Simulation summary

r2SCAN gives CoZnGe<sub>2</sub> in P4<sub>2</sub>/mnm, No. 136 a formation energy of 0.1 eV per atom. r2SCAN gives Mn<sub>3</sub>CuC in Pm-3m, No. 221 a net magnetic moment of 0.0 μB per atom.